AuCu3-type YTl₃(111) surface (#221), 10.8 Å thick layer by r2SCAN meta-GGA => work function φ 3.79 eV
CaTlTeI, Se incorporated on the I sublattice in a sheet, 1 out of 9 by SevenNet-l3i5 (machine-learned potential) => substitutional energy 1.06 eV